Computed values

reaction Ir(hfac)* + H* → Ir* + Hhfac* on Ir(211), Hhfac: hexafluoroacetylacetone (enol), hfac: hexafluoroacetylacetonate by harmonic transition-state theory on RPBE//rev-vdW-DF2 (remark: the saddle is only one stage's, and another may be higher; DFT didn't follow the whole path) -> log10 of the forward rate constant in site⁻¹ s⁻¹ at 200 °C and unit coverages -5.0, log10 of the forward rate constant in site⁻¹ s⁻¹ at 300 °C and unit coverages -1.8, log10 of the forward rate constant in site⁻¹ s⁻¹ at 400 °C and unit coverages 0.5, 300 °C reverse rate constant per site at unit coverages, log10(k/s⁻¹) 3.0
H-transfer step from adsorbed CH₃C(CH)(CH₃)NH₂ to the Mo(110) surface, CH₃C(CH)(CH₃)NH₂* → CH₃C(C)(CH₃)NH₂* + H* by harmonic transition-state theory on r2SCAN+rVV10//rev-vdW-DF2 (remark: the same calculation in rev-vdW-DF2 missed its lab check on barriers) -> log10 of the forward rate constant in s⁻¹ at 200 °C 10.1, log10 of the forward rate constant in s⁻¹ at 300 °C 10.6, log10 of the forward rate constant in s⁻¹ at 400 °C 11.0, 300 °C reverse rate constant per site at unit coverages, log10(k/s⁻¹) 4.4